Task: estimate the r2SCAN meta-GGA result for Y3AlN4 [Pm-3m, cubic] (remark: doubtful: the cell and its end members may not have kept one structure).
Answer: energy relative to the composition-weighted average of YN and AlN in their Fm-3m forms 327.7 meV per atom